Simulation summary

- CoNi3Si8 (space group #69): PBEsol electronic DOS in a window of about ±0.4 eV centered on the Fermi energy 0.190 states/eV per atom
- MgGa (space group #2): r²SCAN electronic DOS in a window of about ±0.4 eV centered on the Fermi energy 0.290 states/eV per atom
- ordered ZrRhIn0.75Ga0.25 (space group #44): LDA electronic DOS in a window of about ±0.4 eV centered on the Fermi energy 0.753 states/eV per atom
- TiTaNb2Co8 (space group #115), neutral Nb vacancy, 24-atom supercell: PBEsol electronic DOS in a window of about ±0.4 eV centered on the Fermi energy 1.435 states/eV per atom, total spin moment ms of the cell 0.001 μB, largest on-site spin moment 0.000 μB
- Ni3Bi2Se2 (space group #199), P replacing Se, 1-in-8 replacement: HSE06 electronic DOS in a window of about ±0.4 eV centered on the Fermi energy 0.239 states/eV per atom
- Ti5NbAl2C4 (space group #164): r²SCAN+SOC electronic DOS in a window of about ±0.4 eV centered on the Fermi energy 0.319 states/eV per atom
- Ta3WCu4Al4 (space group #8), Ti replacing Ta (next to 7 Al, 5 Cu, 1 Ta and 3 W), 1-in-9 replacement: HSE06 electronic DOS in a window of about ±0.4 eV centered on the Fermi energy 0.300 states/eV per atom
- Ba6IrPt2 (space group #148): PBEsol electronic DOS in a window of about ±0.4 eV centered on the Fermi energy 0.657 states/eV per atom